HfN4Zr2 (space group Cmcm, No. 63), Ca interstitial defect (Ca_i) by DFT-r2SCAN (remark: may include the filling of a band) → single-Ca insertion potential -1.74 V